Calculated properties

CaYZn4 (space group Immm) by MACE-MPA-0 (machine-learned potential) → incompressibility 48 GPa
Nb-Ni compound NbNi2 (space group P6/mmm, no. 191) by PBEsol → incompressibility 219 GPa
As2SSe2 (space group R-3m, no. 166) by rVV10 → incompressibility 43 GPa
Ba2O8I3Br (space group C2, no. 5) by SevenNet-l3i5 (machine-learned potential) (remark: doubtful: the cell is unstable against strain in DFT) → incompressibility 19 GPa
MoNbCN (space group P21/m) by PBEsol → incompressibility 271 GPa
CaRhN (calcium rhodium nitride) (space group P4/mmm, no. 123) by PBEsol → incompressibility 115 GPa
AlP3 (aluminum phosphide) (space group R-3m, no. 166) by GFN1-xTB (tight binding) → incompressibility 85 GPa
Mg-Au-Ag compound Mg2AuAg (space group Fm-3m, no. 225) by PBEsol → incompressibility 84 GPa
Pb3SrTa2O9 (lead strontium tantalum oxide) (space group P63/m, no. 176) by SevenNet-0 (machine-learned potential) → incompressibility 82 GPa
Tl2PdF3Br (space group Amm2) by SevenNet-l3i5 (machine-learned potential) → incompressibility 12 GPa
Ru-Ni-Cu compound RuNiCu4 (space group P4/mmm, no. 123) by SevenNet-l3i5 (machine-learned potential) → incompressibility 189 GPa
Co9Cu2Pd (space group Immm) by MACE-MPA-0 (machine-learned potential) → incompressibility 180 GPa
AlSiS3 (space group P-31m, no. 162) by LDA → incompressibility 40 GPa
Cu2Ge3O8 (space group C2/m, no. 12) by PET-OMat-S (machine-learned potential) (remark: not the ground state) → incompressibility 132 GPa
Nb-W-Mo compound Nb4W3Mo2 (space group P-3m1, no. 164) by PBEsol → incompressibility 248 GPa
ZnCdCa2Se2S2 (space group C2, no. 5) by PET-MAD-S 1.6 (machine-learned potential) → incompressibility 47 GPa
NiSrSO6 (space group P312, no. 149) by PBEsol → incompressibility 127 GPa
La2LuSnN (lanthanum lutetium tin nitride) (space group P4/mmm, no. 123) by PBEsol → incompressibility 81 GPa
Cs2SrMnI6 (space group Fm-3m) by MACE-MPA-0 (machine-learned potential) → incompressibility 19 GPa
Ca-Ga-Sn compound Ca4GaSn (space group P4/mmm, no. 123) by PET-MAD-S 1.6 (machine-learned potential) → incompressibility 28 GPa
MoNa2O2Se2 (space group C2/c, no. 15) by HSE06 (remark: doubtful: it relaxed to a cell whose proportions differ from the given one's by over 8%) → incompressibility 17 GPa
Mn-Co-Al compound Mn2CoAl3 (space group P4/mmm, no. 123) by MACE-MPA-0 (machine-learned potential) → incompressibility 138 GPa
BaPbS2 (barium lead sulfide) (space group Pm, no. 6) by PBEsol → incompressibility 38 GPa
Zr2NbMo5 (space group C2/m) by HSE06 → incompressibility 205 GPa
Zn4BaGeSi2 (space group P4/mmm, no. 123) by PET-OMat-S (machine-learned potential) → incompressibility 60 GPa
CaAsS3 (space group R-3, no. 148) by rVV10 → incompressibility 26 GPa
MoAlSb (molybdenum aluminum antimonide) (space group I4mm, no. 107) by PBEsol → incompressibility 156 GPa
Ti3N (titanium nitride) (space group R-3c, no. 167) by SevenNet-0 (machine-learned potential) → incompressibility 137 GPa
Ti-Mo-Cu compound Ti4MoCu3 (space group P4/mmm, no. 123) by PBEsol → incompressibility 148 GPa
NiAuIn2 (space group P-3m1) by PBEsol → incompressibility 102 GPa
RhIr2Mg3 (space group P4/mmm) by MACE-MPA-0 (machine-learned potential) → incompressibility 130 GPa
Rb-Ba-Hg-Bi compound RbBaHgBi (space group F-43m, no. 216) by PET-MAD-S 1.6 (machine-learned potential) → incompressibility 22 GPa